Calculated properties

According to r2SCAN ΔSCF on r2SCAN+rVV10 geometries, a surface Ge atom (bonded to 3 Ge, and to Al of the adsorbate; 0.2 Å below the adsorbate-free surface's top heavy atom) beside intact adsorbed AlMe2(OiPr) on bare Ge(100), with buckled dimers (p(2×2)) (coverage 0.78 per nm²) (remark: its lab check passed, but had no case like this; a 3p hole stands in for the 3d one) has a Ge 3d5/2 core ionization energy (relative to the vacuum level of the surface with no adsorbate, calibrated using one experimental peak) of 33.37 eV, a ΔBE(Ge 3d5/2) vs. the substrate peak of -0.43 eV, an initial-state contribution to the Ge 3d5/2 core-level shift relative to the substrate peak of -0.48 eV and a Ge 3d5/2 core-level shift from the substrate line (final-state part only) of 0.05 eV.